harmonic transition-state theory on rev-vdW-DF2 predicts that the reaction Mo(PhMe)* + O* → Mo(cyclo[C(CH2)CHCHCHCHCH])* + OH* on Mo(110) (remark: this method missed its lab check on barriers; the barrier may be far too high, as the path may not begin at the reactant's lowest pose) has a log10 of the forward rate constant in s⁻¹ (200 °C, per site at unit coverages) of -7.7, a log10 of the forward rate constant in s⁻¹ (300 °C, per site at unit coverages) of -4.2, a log10 of the forward rate constant in s⁻¹ (400 °C, per site at unit coverages) of -1.7 and a log10 of the backward rate constant in s⁻¹ (300 °C, per site at unit coverages) of -0.7.

harmonic transition-state theory on rev-vdW-DF2 predicts that the decomposition of CHNH* into HCN* and H* over Ni/Si-terminated NiSi(010) (lattice constants ordered b < a < c) (remark: this method missed its lab check on barriers) has a log10 of the forward rate constant in s⁻¹ (200 °C) of 1.7, a log10 of the forward rate constant in s⁻¹ (300 °C) of 3.7, a log10 of the forward rate constant in s⁻¹ (400 °C) of 5.1 and a log10 of the backward rate constant in s⁻¹ (300 °C, per site at unit coverages) of 5.0.

harmonic transition-state theory on r2SCAN+rVV10//rev-vdW-DF2 gives the reaction IrCp(CO)2* + O* → IrCp(CO)* + CO2* on Ir(111) (remark: the same calculation in rev-vdW-DF2 missed its lab check on barriers; only an estimate, as no saddle converged) a log10 of the forward rate constant in s⁻¹ (200 °C, per site at unit coverages) of 4.2, a log10 of the forward rate constant in s⁻¹ (300 °C, per site at unit coverages) of 5.9 and a log10 of the forward rate constant in s⁻¹ (400 °C, per site at unit coverages) of 7.1.

harmonic transition-state theory on RPBE//rev-vdW-DF2 gives the reaction CH3C(CH2)CH2* → tmm* + H* on Cu(111) (tmm: trimethylenemethane) a log10 of the forward rate constant in s⁻¹ (200 °C) of 0.7, a log10 of the forward rate constant in s⁻¹ (300 °C) of 2.7, a log10 of the forward rate constant in s⁻¹ (400 °C) of 4.2 and a log10 of the backward rate constant in s⁻¹ (300 °C, per site at unit coverages) of 7.4.

harmonic transition-state theory on optB88-vdW//rev-vdW-DF2 gives the reaction NiCl2* + SiH3* → NiCl* + SiH3Cl* on Ni-terminated δ-Ni2Si(100) (axes b < a < c) (remark: the same calculation in rev-vdW-DF2 missed its lab check on barriers; further bonds break past the saddle) a log10 of the forward rate constant in s⁻¹ (200 °C, per site at unit coverages) of 3.2, a log10 of the forward rate constant in s⁻¹ (300 °C, per site at unit coverages) of 5.0, a log10 of the forward rate constant in s⁻¹ (400 °C, per site at unit coverages) of 6.2 and a log10 of the backward rate constant in s⁻¹ (300 °C, per site at unit coverages) of 7.7.

harmonic transition-state theory on optB88-vdW//rev-vdW-DF2 predicts that the dissociation of adsorbed COOH into adsorbed CO and OH on the Si-terminated (112) surface of tetragonal MoSi$_{2}$ (remark: the same calculation in rev-vdW-DF2 missed its lab check on barriers) has a log10 of the forward rate constant in s⁻¹ (200 °C) of 7.6, a log10 of the forward rate constant in s⁻¹ (300 °C) of 8.8, a log10 of the forward rate constant in s⁻¹ (400 °C) of 9.6 and a log10 of the backward rate constant in s⁻¹ (300 °C, per site at unit coverages) of -0.7.

harmonic transition-state theory on r2SCAN+rVV10//rev-vdW-DF2 gives the reaction NiO(EtCp)* → NiO* + (EtCp)* on Ni(111) (remark: the same calculation in rev-vdW-DF2 missed its lab check on barriers; the saddle has no imaginary mode on a rigid slab; close to its periodic image, so may depend on the cell's size; DFT didn't follow the whole path) a log10 of the forward rate constant in s⁻¹ (200 °C) of 5.0, a log10 of the forward rate constant in s⁻¹ (300 °C) of 6.2, a log10 of the forward rate constant in s⁻¹ (400 °C) of 7.1 and a log10 of the backward rate constant in s⁻¹ (300 °C, per site at unit coverages) of 9.6.

harmonic transition-state theory on r2SCAN+rVV10//rev-vdW-DF2 gives SiClCH3(ads) → CH3(ads) + SiCl(ads) on Co(0001) (remark: the same calculation in rev-vdW-DF2 missed its lab check on barriers) a log10 of the forward rate constant in s⁻¹ (200 °C) of 1.9, a log10 of the forward rate constant in s⁻¹ (300 °C) of 3.7, a log10 of the forward rate constant in s⁻¹ (400 °C) of 5.0 and a log10 of the backward rate constant in s⁻¹ (300 °C, per site at unit coverages) of 6.0.

harmonic transition-state theory on RPBE//rev-vdW-DF2 predicts that the elementary step CH$_{2}$NH* + * → CH$_{2}$* + NH* on Al-terminated RuAl(100) has a log10 of the forward rate constant in s⁻¹ (200 °C) of -0.4, a log10 of the forward rate constant in s⁻¹ (300 °C) of 2.1, a log10 of the forward rate constant in s⁻¹ (400 °C) of 3.9, a log10 of the backward rate constant in s⁻¹ (300 °C, per site at unit coverages) of 3.1 and a log10 of the reaction probability per collision from the gas (300 °C) of -5.6.

harmonic transition-state theory on optB88-vdW//rev-vdW-DF2 gives the AlH$_{3}$Cl + CoCl → AlH$_{2}$Cl + CoHCl reaction with all species adsorbed on Al/Co-terminated CoAl(110) (remark: the same calculation in rev-vdW-DF2 missed its lab check on barriers; the program warned about an electronic state) a log10 of the forward rate constant in s⁻¹ (200 °C, per site at unit coverages) of -1.5, a log10 of the forward rate constant in s⁻¹ (300 °C, per site at unit coverages) of 1.0, a log10 of the forward rate constant in s⁻¹ (400 °C, per site at unit coverages) of 2.9 and a log10 of the backward rate constant in s⁻¹ (300 °C, per site at unit coverages) of -3.6.

harmonic transition-state theory on RPBE//rev-vdW-DF2 predicts that CHC(ads) → C2(ads) + H(ads) on Ru(0001) at a N precoverage of 5.9 nm⁻² (1.02 nm² cell) (remark: the layer rearranges into a higher form than its reference, and a lower one may exist) has a log10 of the forward rate constant in s⁻¹ (200 °C) of -4.2, a log10 of the forward rate constant in s⁻¹ (300 °C) of -1.1, a log10 of the forward rate constant in s⁻¹ (400 °C) of 1.1 and a log10 of the backward rate constant in s⁻¹ (300 °C, per site at unit coverages) of 4.3.

harmonic transition-state theory on optB88-vdW//rev-vdW-DF2 predicts that CHOH(a) → CH(a) + OH(a) on the rhodium (111) surface (remark: the same calculation in rev-vdW-DF2 missed its lab check on barriers) has a log10 of the forward rate constant in s⁻¹ (200 °C) of 7.3, a log10 of the forward rate constant in s⁻¹ (300 °C) of 8.2, a log10 of the forward rate constant in s⁻¹ (400 °C) of 8.9 and a log10 of the backward rate constant in s⁻¹ (300 °C, per site at unit coverages) of 2.9.

harmonic transition-state theory on optB88-vdW//rev-vdW-DF2 gives the reaction SiH2I* → SiH2* + I* on Si-terminated C54-TiSi2(111) (remark: the same calculation in rev-vdW-DF2 missed its lab check on barriers) a log10 of the forward rate constant in s⁻¹ (200 °C) of 11.7, a log10 of the forward rate constant in s⁻¹ (300 °C) of 11.8, a log10 of the forward rate constant in s⁻¹ (400 °C) of 11.9 and a log10 of the backward rate constant in s⁻¹ (300 °C, per site at unit coverages) of 10.2.

harmonic transition-state theory on rev-vdW-DF2 gives the reaction Hf(NH)Cl3* → Hf(HCl)NCl2* on Hf/N-terminated HfN(100) (remark: this method missed its lab check on barriers; the program warned about an electronic state; probably too high; no saddle, and the path may rise further) a log10 of the forward rate constant in s⁻¹ (200 °C) of -18.9, a log10 of the forward rate constant in s⁻¹ (300 °C) of -13.2 and a log10 of the forward rate constant in s⁻¹ (400 °C) of -9.1.

harmonic transition-state theory on optB88-vdW//rev-vdW-DF2 predicts that splitting of chemisorbed SiH$_{2}$Cl into adsorbed SiHCl and a hydrogen adatom on Si-terminated NiSi$_{2}$(111) (remark: the same calculation in rev-vdW-DF2 missed its lab check on barriers) has a log10 of the forward rate constant in s⁻¹ (200 °C) of 4.1, a log10 of the forward rate constant in s⁻¹ (300 °C) of 5.5, a log10 of the forward rate constant in s⁻¹ (400 °C) of 6.5 and a log10 of the backward rate constant in s⁻¹ (300 °C, per site at unit coverages) of 6.4.

harmonic transition-state theory on rev-vdW-DF2 gives the reaction Al(acac)* → Al* + acac* on Al-terminated θ-CuAl2(001) precovered with 10.9 O per nm² (1.46 nm² cell, acac: acetylacetonate) (remark: this method missed its lab check on clean surfaces' barriers; the surface itself rearranges; the layer rearranges into a lower form than its reference; the layer has a lower arrangement that the search missed; the saddle has no imaginary mode on a rigid slab; counts from the reactant's rearranged layer; the top may be too high, as its layer is in a higher form than the reactant's; may include a further rebuilding of the surface; the barrier may be too low, as DFT didn't follow the whole path) a log10 of the forward rate constant in s⁻¹ (200 °C) of -10.1, a log10 of the forward rate constant in s⁻¹ (300 °C) of -6.1 and a log10 of the forward rate constant in s⁻¹ (400 °C) of -3.3.